Calculated properties

| Formula | Space group | Method | Density of states within about 0.2 eV of the Fermi energy [states/eV per atom] | Voigt–Reuss–Hill shear modulus [GPa] | VRH Young's modulus [GPa] | C11 [GPa] | C12 [GPa] | C13 [GPa] |
|---|---|---|---|---|---|---|---|---|
| Y5NiSe4 | I4/m | DFT-PBEsol | 0.660 | 42.60 | 108.5 | 158.4 | 50.44 | 29.91 |